Computed values

compound	space group	theory	formation energy [eV/atom]
Na₂CdSnS₄	I4̄	r²SCAN+rVV10	-0.94
Cs₂Sc₅Cu₆Sn₆	P3m1	r²SCAN+rVV10	-0.49
Si₃₉P₂Se₄₀S₃₉	P1	vdW-DF3-opt2	-0.50
YHf2Zr10C8O8	R-3m	r2SCAN meta-GGA	-2.09
Ca₂N	R3̄m	r²SCAN+rVV10	-0.93
LiCuZnSiS₄	I4̄	HSE06 hybrid DFT	-0.92
ordered LiGa₀.₂₅Al₀.₇₅TeSe	P1	HSE06+D3	-0.97
La₁₂UIr₅O₃₆	P1̄	r2SCAN meta-GGA	-2.64
Bi₃Ti₃O₁₁	Pn3̄	r2SCAN meta-GGA	-2.31
AuZnAl	F4̄3m	r2SCAN meta-GGA	-0.31
Ta₃Ir₄Ga	C2/m	r2SCAN meta-GGA	-0.59
Zr₄CuC₂	P6₃/mmc	r2SCAN meta-GGA	-0.55